DFT results

Within DFT (PBEsol), Co3Fe2Pd4 (C2/m) is found to have a Pd-site bond length averaged over the 12 nearest neighbours of 2.625 Å. Co7Fe2Pd3 (Cm) was studied in DFT (PBEsol), where its Pd-site bond length averaged over the 12 nearest neighbours equals 2.610 Å. Pd5Si (C2/m) was studied in DFT (r2SCAN), where its Pd-site bond length averaged over the 12 nearest neighbours equals 2.792 Å.